Calculated properties

Q: What does Boltzmann equation in r2SCAN give for SrZn2As2 (P-3m1)?
A: The ratio of coherence conductivity κ_c to total lattice thermal conductivity κ_L at 300 K (BTE with the r2SCAN functional) is 2.38 %, the anisotropy factor κ_lat(max)/κ_lat(min) at T = 300 K from the BTE with the r2SCAN meta-GGA is 1.79, the r2SCAN phonon thermal conductivity κ_ph in the direction of poorest heat conduction at 300 K is 3.28 W/(m·K), the average frequency-normalised phonon linewidth at 300 K (Boltzmann transport, r2SCAN) is 2.09 % and the lattice thermal conductivity (κ_xx + κ_yy + κ_zz)/3 at 300 K (r2SCAN, BTE) is 5.00 W/(m·K).